Computed values

formula	symmetry	theory	rigidity modulus [GPa]	modulus of elasticity [GPa]	Poisson ratio	ρ [g/cc]	bulk modulus [GPa]	universal elastic anisotropy index
SrSnF6	R-3	r2SCAN meta-GGA	8.1	13.5	-0.16	3.33	1.9	8.9
Sr3Ta6Si4O26	P-62m	r2SCAN meta-GGA	77.2	182	0.18	5.91	93.9	0.39